When Pt on Si's site with added H near the interface of Si4O5N2 on Si(001) (3.4 Å into the Si from interface 1) is calculated with HISS (remark: one site in one model; not checked against measurements), the thermodynamic transition level ε(+1/0) relative to the Si valence band maximum is 0.36 eV and the thermodynamic transition level ε(0/-1) relative to the Si valence band maximum is 0.76 eV.
When V_Si near the interface of HfO2/SiO2 on Si(001) (site coordinated to 4 Si in the Si layer, 3.0 Å below its upper (001) interface with SiO2 (interface 1)) is calculated with r2SCAN meta-GGA (remark: one site in one model; a nearby site is lower; a lower state of another sort isn't counted; not converged with the cell's size; the same calculation in HSE06 missed its lab check), the thermodynamic transition level ε(+1/0) relative to the Si valence band maximum is 0.05 eV and the thermodynamic transition level ε(-1/-2) relative to the Si valence band maximum is 0.68 eV.
When an N vacancy decorated with 2 H atoms in the interfacial region of Si3N4 on Si(001) (0.3 Å from interface 1 on the amorphous Si3N4 side) is calculated with r2SCAN meta-GGA (remark: one site in one model; one charge is only metastable; the glass itself may hold the carrier; the passivant doesn't stay bonded at the defect; the same calculation in HSE06 missed its lab check), the thermodynamic transition level ε(+3/+2) relative to the Si valence band maximum is -0.37 eV and the thermodynamic transition level ε(+3/+1) relative to the Si valence band maximum is -0.85 eV.
When B substituting for Si near the interface between HfO2 and Si(001) (a-HfO2 region, 0.0 Å from interface 1 (top face of Si(001) facing HfO2)) is calculated with HSE06 hybrid DFT (remark: one site in one model; a metastable level; includes a wider rearrangement of the stack; this method missed its lab check), the thermodynamic transition level ε(+1/0) relative to the Si valence band maximum is 0.95 eV.
We ran HISS on interstitial H near the SiO2/Si(110) interface (on the a-SiO2 side, 1.3 Å from interface 1, bonds to Si: 2 at charge +1, 1 at charge -1) (remark: one site in one model; a metastable level in HSE06; its rebonding leaves an atom further out short of a bond; the same calculation in HSE06 missed its lab check) and found that its thermodynamic transition level ε(0/-1) relative to the Si valence band maximum is 0.98 eV.
We ran r2SCAN meta-GGA on a Si vacancy near the interface of Si2N2O on Si(001) (0.9 Å into the Si from interface 1, at a site bonded to 2 N + 2 Si) (remark: one site in one model; one charge is only metastable; a nearby site is lower; a lower state of another sort isn't counted; includes a wider rearrangement of the stack; its rebonding leaves an atom further out short of a bond; not converged with the cell's size; the same calculation in HSE06 missed its lab check) and found that its thermodynamic transition level ε(-2/-3) relative to the Si valence band maximum is 1.38 eV.